Calculated properties

Task: estimate the HSE06 (relaxed in HSE06) + transition-state theory with r2SCAN prefactors result for oxygen vacancy in amorphous InGaZnO₄ (remark: a learned potential made the glass; not checked against measurements).
Answer: standard deviation over samples of the activation energy of the defect's diffusivity at charge +2, 100 to 400 °C 0.15 eV

Q: What does r2SCAN + transition-state theory give for interstitial H in amorphous In-Zn-O with an In/Zn atomic ratio of 1/3 (remark: a learned potential made the glass; the activation energy is too high, to judge by measurements)?
A: The standard deviation over samples of the activation energy of the defect's diffusivity at charge +1, 100 to 400 °C is 0.21 eV.

Q: What does r2SCAN + transition-state theory give for vacant O site in amorphous In–Ga oxide (In:Ga = 2:1) (remark: a learned potential made the glass; not checked against measurements)?
A: The standard deviation over samples of the activation energy of the defect's diffusivity at charge +2, 100 to 400 °C is 0.25 eV.

Q: What does HSE06 (relaxed in HSE06) + transition-state theory with r2SCAN prefactors give for interstitial H in amorphous In-Ga-Zn-O with an In:Ga:Zn atomic ratio of 2:1:1 (remark: a learned potential made the glass; the activation energy is too high, to judge by measurements)?
A: The standard deviation over samples of the activation energy of the defect's diffusivity at charge +1, 100 to 400 °C is 0.23 eV.